Calculated properties

Formula, Symmetry, Case, Functional, Remark, Substitutional energy [eV]
Nb3Au, Pm-3n, "Ca_Nb, 1/24 substitution", r²SCAN+SOC, doubtful: it includes the strain energy of another functional's geometry, 1.26